Within r2SCAN meta-GGA, calcium magnesium silicide [Pnma, #62] is found to have a density of 2.24 g/cm³, an energy above competing phases of -80 meV/atom and a cohesive energy of 3.32 eV/atom. Mo₂SbS₂ [P2₁/m, #11] was studied in DFT (PBEsol), where its density equals 6.79 g/cm³ and its states at Fermi level equals 0.34 per eV per atom. SmMg2Si2 [P4/mmm] was studied in r2SCAN meta-GGA, where its density equals 4.12 g/cm³, its energy above competing phases equals 13 meV/atom and its states at Fermi level equals 0.29 per eV per atom. Within DFT (PBEsol), CeNiGa [P6̄2m, #189] is found to have a density of 8.52 g/cm³ and a states at Fermi level of 0.75 per eV per atom. copper(I) perrhenate [P2/c, #13] was studied in r²SCAN+rVV10, where its density equals 8.13 g/cm³ and its cohesive energy equals 5.39 eV/atom. As measured, CuReO4 (phase not stated) has a density of 5.7 g/cm³. LiBaHTe [P3m1, #156] was studied in r²SCAN+rVV10, where its density equals 4.83 g/cm³, its energy above competing phases equals -1 meV/atom and its cohesive energy equals 3.47 eV/atom. NpGeAs [P2₁/m, #11] was studied in r2SCAN meta-GGA, where its density equals 9.07 g/cm³, its energy above competing phases equals 143 meV/atom, its cohesive energy equals 4.48 eV/atom and its states at Fermi level equals 0.16 per eV per atom. Within r2SCAN meta-GGA, BaCo₂Ge₂ [I4/mmm, #139] is found to have a density of 6.59 g/cm³, a cohesive energy of 4.18 eV/atom and a states at Fermi level of 0.29 per eV per atom. Within r2SCAN meta-GGA, CaRu₂Be₃ [P6/mmm, #191] is found to have a density of 5.52 g/cm³, an energy above competing phases of 184 meV/atom, a cohesive energy of 4.51 eV/atom and a states at Fermi level of 0.30 per eV per atom. Within DFT (PBE), BaPd₂ [P6/mmm, #191] is found to have a density of 7.29 g/cm³, an energy above competing phases of 129 meV/atom, a cohesive energy of 3.58 eV/atom and a states at Fermi level of 0.19 per eV per atom. Within r2SCAN meta-GGA, NaHf₂RuAu₂ [P4/mmm, #123] is found to have a density of 12.64 g/cm³, a cohesive energy of 5.01 eV/atom and a states at Fermi level of 0.537 per eV per atom. Ca₂Al₆O₁₁ [P4₂/mnm, #136] was studied in r2SCAN meta-GGA, where its density equals 3.92 g/cm³, its energy above competing phases equals 27 meV/atom and its cohesive energy equals 6.29 eV/atom.